Computed values

We ran PBEsol on the (110) surface of MnFe (P4/mmm) (8.6 Å film) (remark: doubtful) and found that its mean distance to the nearest neighbour is 2.372 Å, its distance between the film's outermost nuclei is 6.743 Å and its shortest distance between two atoms is 2.345 Å. When a neutral silver monovacancy (V_Ag) in AgY (No. 221) (32-atom cell, Y-rich) is calculated with r2SCAN, the formation energy is 0.7 eV. We ran LDA (VWN) on a neutral Nb-on-V antisite in Nb2VCN2 (I4/mmm) (30-atom cell) and found that its density of states within about 0.4 eV of the Fermi level is 0.520 states/eV per atom. We ran LDA on the neutral carbon self-interstitial (C_i) in Zr2W2C3 (No. 160) (28-atom cell) and found that its density of states within about 0.4 eV of the Fermi level is 0.358 states/eV per atom.